r2SCAN gives MgCu₂In₂S₅(010) surface (Cm) (5.9 Å film) a surface formation energy of 0.66 J m⁻².